Rh<sub>4</sub>Ag<sub>5</sub> [#139] was studied in r²SCAN, where its N(E) within ~0.4 eV of E<sub>F</sub> equals 1.172 states/eV per atom.

A Cd-for-Cu substitution (Cd<sub>Cu</sub>) in Ti<sub>4</sub>Cu<sub>2</sub>O [#227] (site fraction 1/8) was studied in r²SCAN, where its N(E) within ~0.4 eV of E<sub>F</sub> equals 0.650 states/eV per atom, its near-E<sub>F</sub> spin polarization equals -22.04 %, its M<sub>tot</sub> per cell equals 8.717 μB and its highest spin moment of any atom equals 0.444 μB.

Within r²SCAN, a Cl-for-O substitution (Cl<sub>O</sub>) (site 2 of 8) in MgNb<sub>3</sub>O<sub>8</sub> [#8] (12.5% Cl doping) is found to have a N(E) within ~0.4 eV of E<sub>F</sub> of 0.351 states/eV per atom.

Within r2SCAN+D3(BJ)-ATM, a neutral vacant Al site (Va<sub>Al</sub>) (site 3 of 3) in CaCu<sub>6</sub>Al<sub>6</sub> [#12] (26 atoms per supercell) is found to have a N(E) within ~0.4 eV of E<sub>F</sub> of 0.328 states/eV per atom.

Within optPBE-vdW, Sn<sub>2</sub>TiPtS<sub>4</sub>Te<sub>4</sub> [#8] is found to have a N(E) within ~0.4 eV of E<sub>F</sub> of 0.338 states/eV per atom and a mixing energy relative to SnPtS<sub>2</sub>Te<sub>2</sub> and SnTiS<sub>2</sub>Te<sub>2</sub> in the Imm2 structure of -1.853 meV/atom.

Within PBEsol, BaPdAgZn [#160] is found to have a N(E) within ~0.4 eV of E<sub>F</sub> of 0.404 states/eV per atom.

A Se-for-Sb substitution (Se<sub>Sb</sub>) in Ga<sub>3</sub>NPSb [#5] (site fraction 1/5) was studied in PBEsol (remark: doubtful: it relaxed to a cell whose proportions differ from the given one's by over 8%), where its N(E) within ~0.4 eV of E<sub>F</sub> equals 0.158 states/eV per atom.

Within WC, a neutral vacant Sb site (Va<sub>Sb</sub>) in Ga<sub>4</sub>NP<sub>2</sub>Sb [#25] (32 atoms per supercell) is found to have a N(E) within ~0.4 eV of E<sub>F</sub> of 0.147 states/eV per atom.

Within MS2, a Sb-for-W substitution (Sb<sub>W</sub>) in Fr<sub>2</sub>WF<sub>6</sub> [#225] (site fraction 1/4) is found to have a N(E) within ~0.4 eV of E<sub>F</sub> of 0.701 states/eV per atom.

Within r2SCAN+SOC, an Y-for-Sn substitution (Y<sub>Sn</sub>) in Cu3Au-type Pt<sub>3</sub>Sn (site fraction 1/8) is found to have a N(E) within ~0.4 eV of E<sub>F</sub> of 0.354 states/eV per atom.

A Cu-for-Mg substitution (Cu<sub>Mg</sub>) in MgFe<sub>2</sub> [#227] (site fraction 1/8) was studied in AM05, where its N(E) within ~0.4 eV of E<sub>F</sub> equals 0.998 states/eV per atom, its near-E<sub>F</sub> spin polarization equals -20.65 %, its M<sub>tot</sub> per cell equals 26.47 μB and its highest spin moment of any atom equals 1.701 μB.

Ba2Sr3In5Sn [P-6m2] was studied in r2SCAN+SOC, where its N(E) within ~0.4 eV of E<sub>F</sub> equals 0.366 states/eV per atom.

Within PBEsol, a Rh-for-Co substitution (Rh<sub>Co</sub>) in Sc<sub>3</sub>CoIn [#194] (site fraction 1/6) is found to have a N(E) within ~0.4 eV of E<sub>F</sub> of 0.844 states/eV per atom.

Within HSE06, BaCaMg [#12] is found to have a N(E) within ~0.4 eV of E<sub>F</sub> of 0.994 states/eV per atom.

Within N12, FeCoHfSi<sub>2</sub> [#119] is found to have a N(E) within ~0.4 eV of E<sub>F</sub> of 0.543 states/eV per atom.

A neutral vacant Sr site (Va<sub>Sr</sub>) in SrPtAl<sub>2</sub> [#166] (32 atoms per supercell) was studied in r2SCAN+rVV10, where its N(E) within ~0.4 eV of E<sub>F</sub> equals 0.448 states/eV per atom.

Within r²SCAN, TiMoN [#129] is found to have a N(E) within ~0.4 eV of E<sub>F</sub> of 0.536 states/eV per atom.

Cu substituting for Pt in L12 Pt3In [Pm-3m] (1 in 24) was studied in HSE06, where its N(E) within ~0.4 eV of E<sub>F</sub> equals 0.507 states/eV per atom.

Within WC, CaAuMg<sub>2</sub>Ga [#42] is found to have a N(E) within ~0.4 eV of E<sub>F</sub> of 0.545 states/eV per atom.

Within GFN1-xTB (tight binding), a neutral vacant Se site (Va<sub>Se</sub>) (site 3 of 4) in TiPt<sub>3</sub>Se<sub>8</sub> [#164] (36 atoms per supercell) is found to have a N(E) within ~0.4 eV of E<sub>F</sub> of 0.671 states/eV per atom.

Within HSE06, a sheet of HfNb<sub>2</sub>Se<sub>6</sub> is found to have a N(E) within ~0.4 eV of E<sub>F</sub> of 0.396 states/eV per atom.

NbFeP [Pnma] was studied in r2SCAN-L, where its N(E) within ~0.4 eV of E<sub>F</sub> equals 0.483 states/eV per atom.

V<sub>2</sub>Pt<sub>9</sub>Au [#123] was studied in AM05, where its N(E) within ~0.4 eV of E<sub>F</sub> equals 1.028 states/eV per atom, its near-E<sub>F</sub> spin polarization equals 21.26 % and its highest spin moment of any atom equals 0.469 μB.

SrCaIr4In4 [Cmmm] was studied in v2-sregTM, where its N(E) within ~0.4 eV of E<sub>F</sub> equals 0.487 states/eV per atom.

Neutral antisite Sc on the Mg sublattice (Sc<sub>Mg</sub>) (next to 1 Mg, 3 Sc and 12 Zn) in Mg<sub>3</sub>ScZn<sub>8</sub> [#156] (36 atoms per supercell) was studied in PBEsol, where its N(E) within ~0.4 eV of E<sub>F</sub> equals 0.405 states/eV per atom.

Mg substituting for Pd in Pd3In7 [Im-3m] (1 in 12) was studied in r²SCAN, where its N(E) within ~0.4 eV of E<sub>F</sub> equals 0.217 states/eV per atom.

Ga substituting for Cu in AuCu2Zn [Pmmm] (1 in 16) was studied in WC, where its N(E) within ~0.4 eV of E<sub>F</sub> equals 0.287 states/eV per atom.

A Zn-for-Al substitution (Zn<sub>Al</sub>) in Pt<sub>4</sub>Pd<sub>3</sub>Al [#12] (site fraction 1/4) was studied in PBEsol, where its N(E) within ~0.4 eV of E<sub>F</sub> equals 0.981 states/eV per atom.

Within r²SCAN, SrLaO<sub>4</sub> [#12] is found to have a N(E) within ~0.4 eV of E<sub>F</sub> of 0.902 states/eV per atom, an isotropic shear modulus μ (Hill approximation) of 29.24 GPa, a Young's modulus (Voigt–Reuss–Hill average) of 77.85 GPa, an isotropic Poisson ratio (VRH) of 0.331, a v<sub>L</sub> (polycrystal) of 4.816 km/s and an aggregate shear-wave velocity V<sub>S</sub> of 2.420 km/s.

A Ge-for-In substitution (Ge<sub>In</sub>) (site 2 of 3) in MgLa<sub>2</sub>Zn<sub>3</sub>In<sub>4</sub> [#21] (site fraction 1/12) was studied in LDA, where its N(E) within ~0.4 eV of E<sub>F</sub> equals 0.336 states/eV per atom.

LaPd<sub>2</sub>Hg<sub>2</sub> [#69] was studied in r²SCAN, where its N(E) within ~0.4 eV of E<sub>F</sub> equals 0.523 states/eV per atom, its isotropic shear modulus μ (Hill approximation) equals 8.02 GPa, its Young's modulus (Voigt–Reuss–Hill average) equals 23.37 GPa, its isotropic Poisson ratio (VRH) equals 0.456, its v<sub>L</sub> (polycrystal) equals 2.986 km/s and its aggregate shear-wave velocity V<sub>S</sub> equals 0.849 km/s.

A Ge-for-Si substitution (Ge<sub>Si</sub>) (site 1 of 3) in Ca<sub>2</sub>Pt<sub>3</sub>ZnSi<sub>4</sub> [#21] (site fraction 1/12) was studied in r²SCAN, where its N(E) within ~0.4 eV of E<sub>F</sub> equals 0.367 states/eV per atom.